Simulation summary

sodium trichloromercurate (Pnma) was studied in r2SCAN+rVV10, where its crystal density equals 4.24 g/cm³.